First-principles data

Q: What does r²SCAN+rVV10 give for a slab of Pca2_1 Hf0.5Zr0.5O2(111) in contact on both sides with the (111) surface of short-circuited iridium electrodes (6 cation planes thick, ordered alloy, fcc Ir strained to fit the film, abrupt single-domain model, polarization counted from cubic fluorite, with 1/2 H added for each outermost cation at its top interface, polarized toward the top interface, planes counted from the interface that the polarization points away from) (remark: not checked against measurements)?
A: The out-of-plane polar cation-anion offset in cation plane 1 is 0.12 Å, the out-of-plane polar cation-anion offset in cation plane 2 is 0.18 Å, the out-of-plane polar cation-anion offset in cation plane 3 is 0.17 Å, the out-of-plane polar cation-anion offset in cation plane 4 is 0.17 Å, the out-of-plane polar cation-anion offset in cation plane 5 is 0.17 Å and the out-of-plane polar cation-anion offset in cation plane 6 is 0.22 Å.